Calculated properties

With r2SCAN, for the best-conducting or the mean polarisation, we obtain for CaTi₂O₄ (space group Cmcm, No. 63) a lowest plasmon energy (best-conducting or mean polarization) of 2.23 eV.

With r2SCAN+U, we obtain for FeVMoO7 (space group P-1) a theoretical smallest direct band-gap energy E_g,dir of 2.74 eV and a theoretical band-gap energy (incl. SOC) of 2.71 eV.

With r2SCAN with the gap of HSE06, with independent particles, we obtain for AgAsS (space group Pnma, No. 62) a 248 nm k value of the film of 1.84 and a film n at 248 nm of 2.31.

Calculations on aluminium arsenide (AlAs) with hybrid DFT (HSE06) yield a theoretical smallest direct band-gap energy E_g,dir of 2.87 eV and a theoretical band-gap energy (incl. SOC) of 1.99 eV. Experiment gives it a smallest direct gap of 3.14 eV (zincblende, 300 K, transmission) and a band gap of 2.16 eV (cubic, indirect).